First-principles data

cubic K₂PbClF₆ (Fm3̄m) by GGA-PBEsol => density of states within about 0.2 eV of the Fermi energy 0.799 states/eV per atom
CdZn2S3 (P3m1), +0.8% biaxial strain in the (0001) plane by GGA-PBE => calculated minimum direct energy gap 1.514 eV
θ-Ga2Cu (P4/mmm) by PET-OMat-S (machine-learned potential) => bulk elastic modulus 72 GPa
trigonal GaVCGe (P3m1), under an applied pressure of 4.5 GPa by LDA (remark: doubtful) => highest spin moment of any atom 0.298 μB
trigonal HgZnS₂ (P3m1) by GLLB-SC => directionally averaged hole effective mass (harmonic mean) 0.340 m0
monoclinic Cu₂ZnSnSSe₃ (Cm), under biaxial strain of +3% in the (001) plane, other dimensions fixed by GGA-PBEsol => mean nearest-neighbor separation 2.393 angstrom, shortest center-to-vertex distance in the Sn coordination polyhedron 2.520 angstrom, longest Sn–X distance (X = first-shell neighbor) 2.624 angstrom
cubic PbTaSbO₆ (F4̄3m) by HSE06@PBE => calculated minimum direct energy gap 4.747 eV
hexagonal AlC₆ (P6/mmm) by optB88-vdW => calculated band gap 0.00 eV
cubic NaAg₂ (Fd3̄m) by LDA => lowest optical phonon frequency at Γ (imaginary shown as negative) 62.80 cm-1
Bi₂SbAsSe₃Te₃, nanosheet, both in-plane lattice constants changed by +2% by GGA-PBEsol (remark: doubtful) => electron affinity (EA) 5.05 eV
Au2In3Ag (R3m) by PET-OMAD-S (machine-learned potential) => lowest optical phonon frequency at Γ (imaginary shown as negative) 26.88 cm-1
rhombohedral Al₂NP (R3m), -2% [11̄00] uniaxial strain by MACE-MPA-0 (machine-learned potential) => E(ε) − E(0) 2.250 meV per atom, uniaxial normal stress (compression negative) -2.346 GPa